Simulation summary

compound  symmetry  system  method  remark  result
interstitial H in amorphous In-Mg-Zn-O with an In:Mg:Zn atomic ratio of 3:1:2  -  12 sites able to capture electrons sampled, E_F − E_CBM = 0  DFT-r2SCAN  a learned potential made the glass; not checked against measurements  fraction of sites with stable charge state +1 100 %
[Ce(C2H7O7P2)(H2O)6]²⁺ complex in water  -  square antiprismatic, doublet, ligand bound by 2 phosphoryl O, protonated at alcohol O and phosphoryl O ×3; ligand, in any protonation state: 1-hydroxyethane-1,1-diphosphonate  ωB97M-V/SMD//B3LYP-D4 with 12 explicit outer waters  -  Σq_IAO(outer H2O) 0.70 e
3R-MoS2  R3m  interstitial K, in the growth that favours it most, with chemical potentials relative to the elements of -1.59 eV for K  r2SCAN+rVV10 with HSE06 band edges + a hydrogenic model with r2SCAN's band mass  a lower state may be missing; not converged with the cell's size; not checked against measurements  formation energy (charge 0, Fermi level at VBM) 3.24 eV
amorphous mixed oxide of indium, gallium and zinc in the atomic proportions 1:1:2  -  Ga atom (bonded to 4 O; 3.58 Å from the defect) at interstitial H (charge -1; as H on metal; nearest metals Zn at 1.7 Å, Ga at 1.7 Å, Zn at 2.6 Å, Ga at 3.2 Å and In at 3.3 Å)  LAK on r2SCAN geometries  such values missed their lab check; a learned potential made the glass; usually not the lowest form at this charge; includes a lasting rearrangement of the glass; the sign means little, as η is near 1  NQCC C_Q for Ga-71 16.0 MHz
amorphous Ga-Zn oxide (Ga:Zn = 1:1)  -  O atom (neighbours Ga at 1.82 Å (which has 4 O), Zn at 1.89 Å (3 O), Ga at 1.89 Å (4 O); 2.89 Å from the defect) at an O vacancy (charge +2; the missing O was bonded to 2 Ga and 2 Zn; nearest metals Ga at 1.9 Å, Zn at 2.2 Å, Zn at 2.3 Å, Ga at 3.3 Å and Zn at 3.6 Å)  LAK with a full core hole on r2SCAN geometries  such values missed their lab check; a learned potential made the glass; includes a lasting rearrangement of the glass  O K-edge XAS onset shift vs. the same atom in the defect-free structure -0.11 eV; ΔE_centroid (O K-edge XAS, relative to the same atom without the defect) -0.23 eV
α-GaN  -  manganese-lithium pair (Mn_Ga–Li_Ga), charge -1, Cs symmetry, local vibrational mode: the 7th highest of 7, in a phonon gap  DFT-r2SCAN  its lab check passed, but had no case like this  harm. freq. 392 1/cm; harmonic wavenumber ν̃ of the ⁶Li-labeled defect (⁶Li replacing ⁷Li) 418 1/cm
the gas-phase ion-pair formation e⁻ + SbCl2(OSiMe3) → SbCl(OSiMe3)⁺ + Cl⁻ + e⁻  -  -  B2GP-PLYP-D3(BJ)//ωB97X-D3(BJ)  not checked against measurements  reaction threshold energy from thermochemistry at 0 K 7.36 eV
luzonite Ga3AlAs4  P-43m  Br on As's site, an ordered alloy  r2SCAN with HSE06 band edges  -  (2+/0) thermodynamic transition level above the valence band edge 1.39 eV; (2+/0) thermodynamic transition level below the conduction band edge 0.28 eV
I41/amd TiO2 (anatase) as a freestanding (101) slab 6 cation layers thick  -  p(2×1), clean surfaces, 2 substitutional Sm at Ti sites with 1 O vacancy per 39 Å² cell, dopants in the surface cation layer  r2SCAN+rVV10  not checked against measurements; the k-mesh can miss a band edge; 4f levels left out  vacuum level on the side nearer the dopants minus the valence band edge energy 6.14 eV; ionization energy at the surface far from the dopants 7.68 eV; χ (dopant-side surface) 3.48 eV; electron affinity χ on the far side of the film 5.02 eV; calculated electronic band gap (counting any surface states) 2.7 eV
HfO2(-111) (monoclinic, clean surface)  -  C atom (bonded to 3 F and C) of intact adsorbed CF3COOH, adsorbed at a surface density of 0.76 × 10¹⁴ per cm²  PBEsol ΔSCF on r2SCAN+rVV10 geometries  its lab check passed, but had no case like this; at best metastable, as a reacted form is lower; a bond of the surface opens  binding energy E_b of the carbon 1s level with respect to the vacuum level of the surface without adsorbates (calibrated to one measured line) 296.88 eV
mixed OH- and H-terminated Ge(100)-(2×1), one of each on every dimer, OH all on one side of the dimer row  -  reaction O-H* + Si2Cl6 → O-Si(SiCl3)Cl2* + HCl (first ligand exchange; SiCl3 = trichlorosilyl), 1.28 nm² surface cell  transition-state theory on ωB97M-V//r2SCAN+rVV10  r2SCAN+rVV10 missed its lab check on barriers; a barrierless path may exist; a lower path may exist  base-10 logarithm of the per-site rate (s⁻¹, per free site) of barrier crossing from the gas at 1 Torr and 300 °C 3.7; base-10 logarithm of the per-site rate (s⁻¹, per free site) of barrier crossing from the gas at 1 Torr and 400 °C 3.1; common logarithm of the rate constant in s⁻¹ for the adsorbed reactant to cross the barrier at 100 °C 7.6; common logarithm of the rate constant in s⁻¹ for the adsorbed reactant to cross the barrier at 200 °C 8.5; common logarithm of the rate constant in s⁻¹ for the adsorbed reactant to cross the barrier at 300 °C 9.2; common logarithm of the rate constant in s⁻¹ for the adsorbed reactant to cross the barrier at 400 °C 9.6
ordered Ga0.25Al0.75P  P-43m, No. 215  palladium at an interstitial site, ordered alloy  r2SCAN with HSE06 band edges  a lower state may be missing; less sure for a partly filled d or f shell; a charge may not be stable  (2+/1+) thermodynamic transition level above the valence band edge 0.09 eV; (2+/1+) thermodynamic transition level below the conduction band edge 2.22 eV; (1+/0) thermodynamic transition level above the valence band edge 0.11 eV; (1+/0) thermodynamic transition level below the conduction band edge 2.19 eV